Calculated properties

According to r²SCAN, Ba4PtP [P2/m] has an electronic DOS in a window of about ±0.2 eV centered on the Fermi energy of 0.624 states/eV per atom.
According to r²SCAN, Mn2RuAl3 [P4/mmm] has an electronic DOS in a window of about ±0.2 eV centered on the Fermi energy of 0.393 states/eV per atom, a spin polarization near E_F of -21.22 % and a maximum local spin moment of 3.197 Bohr magnetons.